{"compound": "Ba2NiIrO6", "space_group": "Fm-3m", "method": "r2SCAN meta-GGA", "remark": "the magnetic order is undecided", "largest atomic moment [μB]": 1.71, "magnetisation [T]": 0.00, "lead of parallel spins over the best other order [meV per magnetic atom]": -1}
{"compound": "Cs2NaIrF6", "space_group": "Fm-3m", "system": "gap: G0W0, wavelength: 589, thickness: 500", "method": "an independent-particle absorption spectrum with spin-orbit coupling (PBE, with G0W0's shift)", "calculated height of the onset of absorption above the band gap with spin-orbit coupling [eV]": 0.42, "spread of the onset of absorption between polarisations with spin-orbit coupling [eV]": 0.00, "absorption coefficient at 589 nm with spin-orbit coupling [per μm]": 0.00, "limiting solar efficiency of a film 500 nm thick with spin-orbit coupling [%]": 0.0, "refractive index at 589 nm with spin-orbit coupling": 1.57, "birefringence at 589 nm with spin-orbit coupling": 0.000}
{"compound": "Ni3GeBiS2", "space_group": "C2/m", "method": "r2SCAN+rVV10", "calculated band gap [eV]": 0.0}
{"compound": "BiIrOS2", "space_group": "Pnma", "method": "HSE06 hybrid DFT", "calculated least direct gap [eV]": 1.41}